Calculated properties

Si-site Sn at the coincidence heterointerface of CoSi2(111) (Si termination) with Si3N4(0001) (β phase), A = 0.49 nm² per solute, coincidence lattice of 4:1 surface meshes, azimuthal rotation 0°, Si3N4 strained by -1.2% and -1.2% | GGA-PBEsol (remark: not checked against measurements; an idealized interface, with no sites tried inside the Si3N4; depends on the coverage, as the cell is narrow) | segregation energy from a substitutional site in bulk CoSi2 (negative if bound) (most stable site) -0.12 eV
S_Co at the Σ3 (112)[1-10] STGB in fluorite-structured CoSi2, one solute per 1.04 nm² of boundary area | GGA-PBEsol (remark: not checked against measurements) | segregation energy from a substitutional site in bulk CoSi2 (negative if bound) (most stable site) -0.51 eV